- amorphous oxide with a metal composition of In:Ga:Zn = 1:2:1, O atom (bonded to 1 In and 2 Ga; 2.84 Å from the defect) at interstitial H (charge -1; as H on metal; nearest metals Ga at 1.6 Å, Zn at 2.2 Å, Zn at 2.6 Å, Ga at 3.1 Å and Ga at 3.2 Å): LAK on r2SCAN geometries (remark: such values missed their lab check; a learned potential made the glass; usually not the lowest form at this charge; includes a lasting rearrangement of the glass) ¹⁷O quadrupole coupling C_Q (eQV_zz/h) 4.60 MHz
- GeF3-NHGe(OH)3 in water, before the bond indicated by the dash is attacked: ωB97M-V/SMD//B3LYP-D4 Wiberg bond order between the central Ge and the leaving N 0.92, partial charge on the central Ge from IAO population analysis 1.94 e, IAO partial charge of the leaving nitrogen atom -1.10 e, highest occupied orbital eigenvalue ε_H -10.963 eV, lowest unoccupied MO energy (orbital may be spatially diffuse) 0.204 eV
- H elimination from Mo((CH3)3CN)2(N(CH3)2)2* to Mo(CH3C(CH2)(CH3)N)((CH3)3CN)(N(CH3)2)2* + H* on the Mo(321) slab precovered by 9.0 NH species per nm², supercell area of 1.67 nm²: harmonic transition-state theory on r2SCAN+rVV10//rev-vdW-DF2 (remark: the same calculation in rev-vdW-DF2 missed its lab check on clean surfaces' barriers; the barrier may be far too high, as the path may not begin at the reactant's lowest pose; the search may have missed a lower arrangement of the layer; any barrier to entering the layer is left out; may be too fast, as any rise to the separated fragments isn't counted) log10 of the reactive sticking coefficient at 300 °C, neglecting site blocking by the layer -5.3
- gas-phase ligand exchange between BBr3 and SiH(CH3)3 to form BHBr2 and SiBr(CH3)3: ωB97X-D3(BJ) length of the reacting B–Br bond in the first reactant 1.89 Å, Mayer bond order of the reacting B-Br bond in the first reactant 1.38, Hirshfeld atomic charge on boron in reactant 1 0.09 e, reacting Si-H bond distance in reactant 2 1.49 Å, Si–H Mayer bond order in the second reactant (reacting bond) 0.94, net atomic charge of Si in the second reactant from Hirshfeld analysis 0.36 e